Ba₅Cd₄Zn₆O₁₅ in C2/m, monoclinic was studied in DFT-LDA, where its net magnetic moment μ equals 0.0 μB per atom. Within r2SCAN+rVV10, As₄TeSe₅ in P2₁, monoclinic is found to have a net magnetic moment μ of 0.0 μB per atom. MgPtIn in Pnma, orthorhombic was studied in DFT (r2SCAN), where its net magnetic moment μ equals 0.0 μB per atom. Within DFT (r2SCAN), BaNiAs in Cmce is found to have a net magnetic moment μ of 0.0 μB per atom. ScAg₂Al in Fm3̄m, cubic was studied in r2SCAN+rVV10, where its net magnetic moment μ equals 0.0 μB per atom. Within r2SCAN+rVV10, ThNTe in I4/mmm, tetragonal is found to have a net magnetic moment μ of 0.0 μB per atom. Within DFT (r2SCAN), ThHf₂Bi in Cmcm, orthorhombic is found to have a net magnetic moment μ of 0.0 μB per atom. Within vdW-DF3-opt2, SnGeS₂ in P2₁/m, monoclinic is found to have a net magnetic moment μ of 0.0 μB per atom. Rb5TeCl3 in Cmcm was studied in r2SCAN+rVV10, where its net magnetic moment μ equals 0.0 μB per atom. Li₂PtCl₆ in P3̄1m, trigonal was studied in vdW-DF-cx, where its net magnetic moment μ equals 0.0 μB per atom. Within r2SCAN+rVV10, beta-TiPt is found to have a net magnetic moment μ of 0.0 μB per atom. Within DFT (PBE), Na₂CuH₃ in P6̄2m, hexagonal is found to have a net magnetic moment μ of 0.0 μB per atom.